Task: estimate the r2SCAN ΔSCF on r2SCAN+rVV10 geometries result for a surface Zr atom (bonded to 6 O, and to N of the adsorbate; 1.1 Å below the adsorbate-free surface's top heavy atom) beside intact adsorbed Hf(NMe2)4 on hydroxylated (-111) surface of monoclinic ZrO2 with 4.5 bridging OH groups per nm² (adsorbed at an areal density of 0.75/nm²) (remark: its lab check passed, but had no case like this; its calibration, in a metal, may not carry over; a bond of the surface opens; less sure for a transition metal in a compound).
Answer: binding energy E_b of the zirconium 3d5/2 level with respect to the vacuum level of the surface without adsorbates (calibrated to one measured line) 186.33 eV